Calculated properties

We ran r2SCAN+rVV10 on the NbNiP₂ (101̄0) surface (P6₃/mmc) (11.6 Å thick layer) and found that its surface energy is 2.18 J/m².